Simulation summary

compound & space group & method & result \\
\hline
Ti4Pt5Al & P4/mmm & r²SCAN & mean Bader charge on titanium atoms 1.47 e; mean Bader charge on platinum atoms -1.53 e; mean Bader charge on aluminum atoms 1.76 e \\
CeAg2CuCl8 & P-1 & r2SCAN+rVV10 & volume per atom 24.0 Å^3/atom \\
NH4NaNi3(P2O7)2·2H2O & C2/c & r2SCAN+U & principal component of the electric field gradient at the sodium site -1.16 ×10²¹ V/m²; quadrupole asymmetry parameter for sodium 0.49; size of the Na NMR quadrupolar coupling CQ 2.92 MHz; highest NQR transition frequency for Na 1.52 MHz; principal component of the electric field gradient at the nitrogen site -0.82 ×10²¹ V/m²; quadrupole asymmetry parameter for nitrogen 0.90 \\
Y4MgCu5 & P4/mmm & r²SCAN & ΔEf -0.17 eV atom⁻¹ \\
C4H14Na2O9S4 & Pc & r2SCAN+rVV10 & shear modulus G 10.0 GPa; E 25.8 GPa; lateral contraction ratio ν 0.30; mass density 1.89 g/cm³; bulk modulus of elasticity 20.8 GPa; elastic anisotropy index Aᵁ 0.69 \\
Rb2SnBr5Cl & I4mm & r2SCAN+rVV10 & n-type DOS effective mass 0.36 m0; Nc at 300 K 5.3e+18 per cm³; energy separation to the next conduction band 3.66 eV; effective mass (holes) 1.4 m0; hole density-of-states effective mass 2.8 m0; effective DOS Nv (T = 300 K) 1.2e+20 per cm³ \\
CaPd4B & Pnma & r²SCAN & mean Ca Bader volume 13.7 Å³; mean Pd Bader volume 18.9 Å³; mean B Bader volume 7.0 Å³ \\
MgMn4O8 & Imm2 & r2SCAN+U & closest Mn–O contact distance 1.86 Å; closest Mg–O contact distance 1.98 Å \\